With optB86b-vdW, we obtain for WPt2 (space group C2/m, No. 12) a DOS near EF (about ±0.4 eV) of 0.523 states/eV per atom.
With DFT-r2SCAN, we obtain for the point defect Si_Al (next to 6 Al, 2 Mo, 2 Rh and 2 W) in WMoRhAl5 (space group P4/mmm, No. 123) (1 in 20) a DOS near EF (about ±0.4 eV) of 0.595 states/eV per atom.
Calculations on the point defect Ag_Pt (site 1 of 4) in La3YPt8 (space group Cm, No. 8) (1 in 24) with rMS-RPBEl yield a DOS near EF (about ±0.4 eV) of 0.481 states/eV per atom.
With DFT-r2SCAN, we obtain for the point defect Va_Ru (q = 0) in LaRuGe (space group P4/nmm, No. 129) (24-atom cell) a DOS near EF (about ±0.4 eV) of 0.712 states/eV per atom.
Calculations on the point defect Rh_Mn (q = 0) in Hf2MnRh (space group P4/mmm, No. 123) (32-atom cell) with HSE12s yield a DOS near EF (about ±0.4 eV) of 0.297 states/eV per atom.
Calculations on the point defect As_Nb in Nb (space group Im-3m, No. 229) (12.5% As) with DFT-r2SCAN yield a DOS near EF (about ±0.4 eV) of 0.635 states/eV per atom.
Calculations on Sr4GaSi3 (space group Pmm2, No. 25) with SG4 yield a DOS near EF (about ±0.4 eV) of 0.444 states/eV per atom.
Calculations on the point defect Cl_S in Nb2W2STe7 (space group P3m1, No. 156) (1 in 4) with DFT-HSE06 yield a DOS near EF (about ±0.4 eV) of 0.385 states/eV per atom.
Calculations on the point defect Ag_Ta (3-fold site) in epsilon-TaN (space group P-62m, No. 189) (16.7% Ag) with MS-B86bl yield a DOS near EF (about ±0.4 eV) of 0.320 states/eV per atom.
With DFT-HSE06, we obtain for Ba2Pd4AuSn3 (space group P-4m2, No. 115) a DOS near EF (about ±0.4 eV) of 0.439 states/eV per atom.
With r2SCAN+rVV10, we obtain for Ti5GeSi2 (space group Ama2, No. 40) a DOS near EF (about ±0.4 eV) of 0.639 states/eV per atom.
Calculations on the point defect As_Sb in Nb5Ge2Sb (space group Fmmm, No. 69) (1 in 4) with r2SCAN+SOC yield a DOS near EF (about ±0.4 eV) of 0.527 states/eV per atom.
Calculations on the point defect Pd_Al in B2 NiAl (1 in 16) with DFT-PBEsol yield a DOS near EF (about ±0.4 eV) of 0.456 states/eV per atom.
Calculations on a neutral Cu-on-In antisite (site 1 of 3) in Pd6CuIn5 (space group C2/m) (24-atom cell) with HISS yield a DOS near EF (about ±0.4 eV) of 0.278 states/eV per atom.
Calculations on the point defect Li_Mg in Mg2Pt9Sb (space group P4/mmm, No. 123) (1 in 8) with optPBE-vdW yield a DOS near EF (about ±0.4 eV) of 0.665 states/eV per atom.
Calculations on Y4GeBi2Te (space group P2/m) with DFT-r2SCAN yield a DOS near EF (about ±0.4 eV) of 0.180 states/eV per atom.